rhombohedral ZnCu2O4 (#160) was studied in GGA-PBEsol, where its density of electronic states g(E) within roughly 0.4 eV on either side of the Fermi level equals 0.730 states/eV per atom. orthorhombic Cu5Ag3 (#65) was studied in GGA-PBEsol, where its density of electronic states g(E) within roughly 0.4 eV on either side of the Fermi level equals 0.281 states/eV per atom. A neutral Se vacancy in Sc10As3Se3 (P-62m) (32-atom cell) was studied in r2SCAN+SOC, where its density of electronic states g(E) within roughly 0.4 eV on either side of the Fermi level equals 0.786 states/eV per atom. The Sn(Al) defect in tetragonal AlSc2Y (#99) (1/8 substitution) was studied in r²SCAN, where its density of electronic states g(E) within roughly 0.4 eV on either side of the Fermi level equals 1.123 states/eV per atom. Within r²SCAN, the Ru(Ir) defect in A15 IrV3 (#223) (1/8 substitution) is found to have a density of electronic states g(E) within roughly 0.4 eV on either side of the Fermi level of 0.701 states/eV per atom. Within r²SCAN, a neutral Bi vacancy in BaAgBi (P-6m2) (24-atom cell) is found to have a density of electronic states g(E) within roughly 0.4 eV on either side of the Fermi level of 0.269 states/eV per atom. The Pt(Mn) defect in cubic AlMn (#221) (12.5% Pt-doped) was studied in r²SCAN, where its density of electronic states g(E) within roughly 0.4 eV on either side of the Fermi level equals 0.445 states/eV per atom, its spin polarization around the Fermi energy equals -34.03 %, its cell spin magnetic moment equals 23.02 μB and its largest atomic spin magnetic moment equals 3.557 μB. Within GGA-PBEsol, orthorhombic IrLa3O7 (#63) is found to have a density of electronic states g(E) within roughly 0.4 eV on either side of the Fermi level of 0.404 states/eV per atom, a spin polarization around the Fermi energy of -36.93 % and a largest atomic spin magnetic moment of 0.837 μB. Within r²SCAN, tetragonal Ga4Rh3IrLa2 (#115) is found to have a density of electronic states g(E) within roughly 0.4 eV on either side of the Fermi level of 0.476 states/eV per atom. Within rev-vdW-DF2, cubic Sn2NiLa6 (#225) is found to have a density of electronic states g(E) within roughly 0.4 eV on either side of the Fermi level of 0.991 states/eV per atom. Ca4Pd2N (I4/mmm) was studied in HSE12s, where its density of electronic states g(E) within roughly 0.4 eV on either side of the Fermi level equals 0.385 states/eV per atom. Within mBEEF, P substituting for S (3-fold site) in LiMn3S4F2 (P-3m1) (1 in 12) is found to have a density of electronic states g(E) within roughly 0.4 eV on either side of the Fermi level of 0.320 states/eV per atom, a spin polarization around the Fermi energy of 85.22 %, a cell spin magnetic moment of 35.11 μB and a largest atomic spin magnetic moment of 4.359 μB. The Cd(Cu) defect (site 1 of 2) in monoclinic Cu3AsS3Se (#8) (1/12 substitution) was studied in HSE, where its density of electronic states g(E) within roughly 0.4 eV on either side of the Fermi level equals 0.124 states/eV per atom. The W(Mn) defect in hexagonal MnB2 (#191) (1/8 substitution) was studied in HSE (remark: not the ground state), where its density of electronic states g(E) within roughly 0.4 eV on either side of the Fermi level equals 0.211 states/eV per atom, its spin polarization around the Fermi energy equals 35.41 %, its cell spin magnetic moment equals 22.28 μB and its largest atomic spin magnetic moment equals 3.440 μB. Pt5SnSb (P4/mmm) was studied in LDA, where its density of electronic states g(E) within roughly 0.4 eV on either side of the Fermi level equals 0.382 states/eV per atom. Within rev-vdW-DF2, Lu substituting for La (site 1 of 3) in La5Ru2Ga (Fmmm) (1 in 20) is found to have a density of electronic states g(E) within roughly 0.4 eV on either side of the Fermi level of 0.861 states/eV per atom. monoclinic PdNi3Y4Si2 (#8) was studied in GGA-PBEsol, where its density of electronic states g(E) within roughly 0.4 eV on either side of the Fermi level equals 0.688 states/eV per atom and its mixing energy relative to Y2Ni2Si and Y2Pd2Si in the Immm structure equals 3.547 meV per atom. Within mBEEF, the neutral v(Rh) defect in tetragonal IrRhSrGe2 (#119) (supercell size: 25 atoms) is found to have a density of electronic states g(E) within roughly 0.4 eV on either side of the Fermi level of 0.320 states/eV per atom. Within GGA-PBEsol, the Ge(Sn) defect (next to 4 Au and 2 Sb) in tetragonal Sn3AuSb2 (#139) (1/15 substitution) is found to have a density of electronic states g(E) within roughly 0.4 eV on either side of the Fermi level of 0.458 states/eV per atom. Within rev-vdW-DF2, As substituting for S (site 1 of 4) in Hf4S4Se3Te (P3m1) (1 in 12) is found to have a density of electronic states g(E) within roughly 0.4 eV on either side of the Fermi level of 0.224 states/eV per atom. Within r²SCAN, Pd substituting for Ni (next to 4 Co, 2 Fe, 2 Mn and 4 Ni) in MnFeCo2Ni4 (P-4m2) (1 in 16) is found to have a density of electronic states g(E) within roughly 0.4 eV on either side of the Fermi level of 0.661 states/eV per atom, a spin polarization around the Fermi energy of -52.86 %, a cell spin magnetic moment of 50.5 μB and a largest atomic spin magnetic moment of 3.604 μB. A Bi-for-Ir substitution in NiAs-type IrSn (#194) (x_Bi = 5.56%) was studied in OFR2, where its density of electronic states g(E) within roughly 0.4 eV on either side of the Fermi level equals 0.454 states/eV per atom. monoclinic PtNbS4 (#10) was studied in r2SCAN+D3(BJ), where its density of electronic states g(E) within roughly 0.4 eV on either side of the Fermi level equals 0.486 states/eV per atom. The neutral v(Rh) defect in tetragonal Pt2Co5Rh (#139) (supercell size: 32 atoms) was studied in GGA-PBEsol, where its density of electronic states g(E) within roughly 0.4 eV on either side of the Fermi level equals 1.274 states/eV per atom, its spin polarization around the Fermi energy equals -48.28 %, its cell spin magnetic moment equals 40.36 μB and its largest atomic spin magnetic moment equals 1.856 μB.